Calculated properties

r2SCAN gives CaRhF6 [R-3] a field gradient Vzz (F) of 16.8 ×10²¹ V/m² and a field gradient's asymmetry (F) of 0.20.

r2SCAN predicts that Zr3Zn2In [P4/mmm, No. 123] has a field gradient Vzz (Zn) of -2.35 ×10²¹ V/m², a field gradient's asymmetry (Zn) of 0.00, a quadrupole coupling size (Zn) of 6.92 MHz, a highest NQR line (Zn) of 2.08 MHz, a field gradient Vzz (In) of -11.0 ×10²¹ V/m² and a field gradient's asymmetry (In) of 0.00.

r2SCAN predicts that Ba2ZnPtO6 [Fm-3m, No. 225] has a field gradient Vzz (Ba) of 0.00 ×10²¹ V/m², a field gradient Vzz (Zn) of 0.00 ×10²¹ V/m², a field gradient Vzz (Pt) of 0.00 ×10²¹ V/m², a field gradient Vzz (O) of 12.8 ×10²¹ V/m², a field gradient's asymmetry (O) of 0.00 and a quadrupole coupling size (O) of 7.94 MHz.

r2SCAN predicts that ScZrCu6 [Pmm2] has a field gradient Vzz (Sc) of 1.54 ×10²¹ V/m², a field gradient's asymmetry (Sc) of 0.20, a quadrupole coupling size (Sc) of 8.18 MHz, a highest NQR line (Sc) of 1.74 MHz, a field gradient Vzz (Zr) of 4.19 ×10²¹ V/m² and a field gradient's asymmetry (Zr) of 0.34.

r2SCAN+rVV10 gives SnGeO3 [P21/c, No. 14] a field gradient Vzz (Sn) of -21.2 ×10²¹ V/m², a field gradient's asymmetry (Sn) of 0.52, a field gradient Vzz (Ge) of 2.57 ×10²¹ V/m², a field gradient's asymmetry (Ge) of 0.82, a quadrupole coupling size (Ge) of 12.2 MHz and a highest NQR line (Ge) of 1.92 MHz.

r2SCAN predicts that CsTlTcF6 [P42nm, No. 102] has a field gradient Vzz (Tc) of 1.24 ×10²¹ V/m², a field gradient's asymmetry (Tc) of 0.39, a quadrupole coupling size (Tc) of 3.86 MHz and a highest NQR line (Tc) of 0.635 MHz.

r2SCAN gives Rh2Pt2Zn [C2/m, No. 12] a field gradient Vzz (Rh) of -3.97 ×10²¹ V/m², a field gradient's asymmetry (Rh) of 0.84, a field gradient Vzz (Zn) of -1.00 ×10²¹ V/m², a field gradient's asymmetry (Zn) of 0.03, a quadrupole coupling size (Zn) of 2.95 MHz and a highest NQR line (Zn) of 0.885 MHz.

r2SCAN gives Ag5Au6Zn [C2/m, No. 12] a field gradient Vzz (Zn) of -2.12 ×10²¹ V/m², a field gradient's asymmetry (Zn) of 0.02, a quadrupole coupling size (Zn) of 6.25 MHz and a highest NQR line (Zn) of 1.88 MHz.

r2SCAN predicts that Ti2CoGe2 [C2/m] has a field gradient Vzz (Co) of -3.56 ×10²¹ V/m², a field gradient's asymmetry (Co) of 0.48, a quadrupole coupling size (Co) of 36.2 MHz and a highest NQR line (Co) of 7.57 MHz.

r2SCAN gives SrScAsO [Pmc21, No. 26] a field gradient Vzz (Sr) of -2.92 ×10²¹ V/m², a field gradient's asymmetry (Sr) of 0.97, a quadrupole coupling size (Sr) of 21.5 MHz, a highest NQR line (Sr) of 3.30 MHz, a field gradient Vzz (Sc) of -6.49 ×10²¹ V/m² and a field gradient's asymmetry (Sc) of 0.59.

r2SCAN gives Nb3Mo2Au [P4/mmm] a field gradient Vzz (Mo) of 1.94 ×10²¹ V/m², a field gradient's asymmetry (Mo) of 0.00, a quadrupole coupling size (Mo) of 1.03 MHz and a highest NQR line (Mo) of 0.310 MHz.

r2SCAN predicts that Sc2Mg3Pt4 [C2/m, No. 12] has a field gradient Vzz (Sc) of 2.97 ×10²¹ V/m², a field gradient's asymmetry (Sc) of 0.16, a quadrupole coupling size (Sc) of 15.8 MHz and a highest NQR line (Sc) of 3.38 MHz.

r2SCAN predicts that dinickel boride (Ni2B) [Pnma, No. 62] has a field gradient Vzz (B) of 0.38 ×10²¹ V/m², a field gradient's asymmetry (B) of 0.96, a quadrupole coupling size (B) of 0.377 MHz and a highest NQR line (B) of 0.216 MHz.

r2SCAN predicts that CaPd5Sn [P4/mmm, No. 123] has a field gradient Vzz (Ca) of -0.38 ×10²¹ V/m², a field gradient's asymmetry (Ca) of 0.00, a quadrupole coupling size (Ca) of 0.378 MHz, a highest NQR line (Ca) of 0.081 MHz, a field gradient Vzz (Sn) of -5.38 ×10²¹ V/m² and a field gradient's asymmetry (Sn) of 0.00.

r2SCAN+rVV10 gives Rb2LiBiCl6 [Fm-3m, No. 225] a field gradient Vzz (Rb) of 0.00 ×10²¹ V/m², a field gradient Vzz (Li) of 0.00 ×10²¹ V/m², a field gradient Vzz (Bi) of 0.00 ×10²¹ V/m², a field gradient Vzz (Cl) of 9.18 ×10²¹ V/m², a field gradient's asymmetry (Cl) of 0.00 and a quadrupole coupling size (Cl) of 18.1 MHz.

r2SCAN+rVV10 predicts that BaAgSeI [R-3m, No. 166] has a field gradient Vzz (Ag) of -0.53 ×10²¹ V/m², a field gradient's asymmetry (Ag) of 0.00, a field gradient Vzz (Ba) of -1.03 ×10²¹ V/m², a field gradient's asymmetry (Ba) of 0.00, a quadrupole coupling size (Ba) of 5.90 MHz and a highest NQR line (Ba) of 2.95 MHz.